Simulation summary

Crystal	Symmetry	Case	Theory	Result	measured
LaV<sub>3</sub>O<sub>9</sub>(001)	P2<sub>1</sub>/m	-	r2SCAN	surface energy 0.41 J m-2	-
half-Heusler MnNiSb	F-43m	-	r2SCAN	ρ<sub>calc</sub> 7.64 g/cm^3; E<sub>hull</sub> (compound itself excluded from the hull) -119 meV per atom; cohesive energy E<sub>c</sub> 3.84 eV per atom; D(E<sub>F</sub>) 0.29 per eV per atom	density 7530 kg/m³ (C1_b half-Heusler)
BiSc<sub>6</sub>S<sub>4</sub>	Cmcm	-	r2SCAN	magnetic moment 0.00 μ_B/atom	-
Ti8ON7	Fm-3m	-	r2SCAN	modulus of rigidity 186 GPa; elastic modulus 458 GPa	-
CdInSbTe	Pmn2<sub>1</sub>	-	r2SCAN+rVV10	ρ<sub>calc</sub> 5.71 g/cm^3; E<sub>hull</sub> (compound itself excluded from the hull) 15 meV per atom; cohesive energy E<sub>c</sub> 2.66 eV per atom	-
SrAu3Ge	P4/nmm	(100) surface	r2SCAN	work function 4.09 eV	-
BaMo6S8	R-3	-	r2SCAN	ρ<sub>calc</sub> 5.34 g/cm^3; E<sub>hull</sub> (compound itself excluded from the hull) -7 meV per atom; cohesive energy E<sub>c</sub> 5.03 eV per atom; D(E<sub>F</sub>) 0.22 per eV per atom	-
Li<sub>2</sub>SiS<sub>3</sub>	Cmc2<sub>1</sub>	-	r2SCAN	modulus of rigidity 19 GPa; elastic modulus 49 GPa	-